4H-SiC, C self-interstitial, 4H polytype, charge +1, spin 1/2, about C1 symmetry, nucleus: C with 4 Si at 1.84 to 1.90 Å, 3.68 Å from the atom with the most spin, mean of 2 alike by DD-PBE0 on HSE06 geometries -> isotropic HFCC for ¹³C 17.4 MHz, b(¹³C) (where A∥ = a + 2b) 3.46 MHz, net spin within the atom's Voronoi cell 0.033 electrons